- cubic ruthenium monoaluminide (Pm-3m, no. 221), vacancy-assisted Be migration, on Ru's site, paired with a vacancy of Ru: DFT (r2SCAN) (remark: not checked against measurements; an upper bound; activation energies built on it missed their lab check) 3D migration barrier 2.39 eV, highest saddle-point energy for solute jumps, relative to the most stable solute–vacancy pair 2.05 eV
- theta-aluminum(III) oxide, migration of the Si interstitial, path: the lowest for long-range travel along one line, charge 0: hybrid DFT (HSE06) (remark: not checked against measurements) activation energy for migration 0.32 eV, ΔVm (> 0 if the migration barrier rises under compression) -0.9 Å^3, ∂Em/∂ε_biax in the (001) plane, tensile strain positive 43 meV/%, strain derivative of the migration barrier for uniaxial stress along [100] (tensile strain positive) -7 meV/%
- Pd2Si (P-62m), Fe migration by the vacancy mechanism, on Pd's site, paired with a vacancy of Pd: DFT (r2SCAN) (remark: not checked against measurements; a lower path may be missing; activation energies built on it missed their lab check) barrier to migration parallel to the (001) plane 0.93 eV, upper-bound activation energy for migration in three dimensions 1.05 eV, highest saddle-point energy for solute jumps, relative to the most stable solute–vacancy pair 0.91 eV
- AuAl2 (Fm-3m), Ga migration by the vacancy mechanism, on Al's site, paired with a vacancy of Al: DFT (r2SCAN) (remark: not checked against measurements; activation energies built on it missed their lab check) 3D migration barrier 1.12 eV, highest saddle-point energy for solute jumps, relative to the most stable solute–vacancy pair 0.88 eV
- rutile GeO2 (P42/mnm), K migration by the interstitial mechanism, path: the lowest for long-range travel along one line, charge +1: DFT (PBEsol) (remark: not checked against measurements) activation energy for migration 0.22 eV, ΔVm (> 0 if the migration barrier rises under compression) 1.1 Å^3, ∂Em/∂ε_biax in the (001) plane, tensile strain positive -18 meV/%, lower limit over orientations of the slope of hopping barrier versus tensile strain, uniaxial loading along [100] -27 meV/%, largest (most positive) strain coefficient of the migration energy among orientations, under uniaxial tension along [100] 18 meV/%
- cubic wolfram (Pm-3n, no. 223), vacancy-assisted Ca migration, on W's site, paired with a vacancy of W: DFT (r2SCAN) (remark: not checked against measurements) migration energy along [010] 4.23 eV, upper-bound activation energy for migration in three dimensions 4.85 eV, highest saddle-point energy for solute jumps, relative to the most stable solute–vacancy pair 3.77 eV, vacancy–solute binding energy, positive for attraction 2.07 eV
- diffusion of the pair of substitutional Cl and a vacancy on Si sites along the (112)[1-10] symmetric tilt grain boundary in C11b WSi2: DFT (r2SCAN) (remark: not checked against measurements) migration energy along [1-10] 1.99 eV, migration energy along [11-1] 3.17 eV, migration barrier along the easiest direction, referenced to bulk 0.42 eV, migration barrier in the easiest direction minus the bulk's, plus the segregation energy -2.00 eV
- diffusion of the N self-interstitial along the (10-13) twin boundary in WC-type TaN: DFT (PBEsol) (remark: not checked against measurements) migration energy along [1-210] 1.13 eV, migration energy along [30-3-2] 4.53 eV, migration barrier along the easiest direction, referenced to bulk -1.09 eV, migration barrier in the easiest direction minus the bulk's, plus the segregation energy -5.51 eV
- orthorhombic dinickel silicide (Pnma, no. 62), migration of the Pd interstitial, axes b < a < c: RPBE on r²SCAN geometries (remark: not checked against measurements; the whole cell distorts, so it may depend on the cell's size) migration energy along [010] 1.24 eV, 3D migration barrier 1.39 eV, solution energy at the highest saddle point, relative to bulk Pd 3.92 eV
- orthorhombic titanium monosilicide (Pnma, no. 62), Ti vacancy hopping, self-diffusion, axes b < c < a: PBEsol on r²SCAN geometries (remark: not checked against measurements; activation energies built on it missed their lab check) 3D migration barrier 3.58 eV
- diffusion of the pair of substitutional Zr and a vacancy on Al sites in bulk CsCl-type IrAl: DFT (r2SCAN) (remark: not checked against measurements) diffusion barrier 3.34 eV
- tetragonal moly disilicide (I4/mmm, no. 139), migration of the Rh interstitial: RPBE on r²SCAN geometries (remark: not checked against measurements) barrier to migration parallel to the (001) plane 2.92 eV, upper-bound activation energy for migration in three dimensions 3.39 eV
- orthorhombic titanium disilicide (Cmcm, no. 63), vacancy-assisted Ni migration, on Ti's site, paired with a vacancy of Ti, axes a < c < b: PBEsol on r²SCAN geometries (remark: not checked against measurements; activation energies built on it missed their lab check) migration energy along [100] 3.63 eV, in-plane (010) migration barrier, upper bound 4.30 eV, upper-bound activation energy for migration in three dimensions 6.09 eV, highest saddle-point energy for solute jumps, relative to the most stable solute–vacancy pair 3.97 eV
- diffusion of the Si self-interstitial along the coincidence interface of B20 CoSi(001) with N-terminated TiN(111), matched at 6:15 surface cells, rotated by 0°, TiN strained by 1.5% and -2.4%: RPBE (remark: the same calculation in r2SCAN missed its lab check; an idealized interface; the defect's lowest form includes an antisite, and might come apart; a path might leave an antisite behind; not relaxed in its magnetic state; the interface was relaxed in a higher electronic state) migration energy along [010] 1.91 eV, migration barrier along the easiest direction, referenced to bulk 0.81 eV, migration barrier in the easiest direction minus the bulk's, plus the segregation energy -4.57 eV
- tetragonal N3 Nb4 (I4/mmm, no. 139), vacancy-assisted In migration, on Nb's site, paired with a vacancy of Nb: PBEsol on r²SCAN geometries (remark: not checked against measurements; activation energies built on it missed their lab check) barrier to migration parallel to the (001) plane 3.92 eV, upper-bound activation energy for migration in three dimensions 4.40 eV, highest saddle-point energy for solute jumps, relative to the most stable solute–vacancy pair 2.73 eV
- zircon (ZrSiO4), vacancy-mediated S diffusion on the O sublattice, path: the lowest for long-range travel, charge +2: DFT (PBEsol) (remark: not checked against measurements) activation energy for migration 2.38 eV, ΔVm (> 0 if the migration barrier rises under compression) 4.4 Å^3, ∂Em/∂ε_biax in the (001) plane, tensile strain positive -12 meV/%, lower limit over orientations of the slope of hopping barrier versus tensile strain, uniaxial loading along [100] -135 meV/%, largest (most positive) strain coefficient of the migration energy among orientations, under uniaxial tension along [100] 123 meV/%